We ran revPBE on BiScAl2O6 (R3) (remark: doubtful: it includes the strain energy of another functional's geometry) and found that its formation energy is -2.4 eV per atom. When corundum-type gallium oxide (-1.5% biaxial strain in the (0001) plane) is calculated with GFN1-xTB (tight binding), the energy relative to the unstrained cell is 4.407 meV/atom and the mean in-plane stress, positive in tension is -4.636 GPa.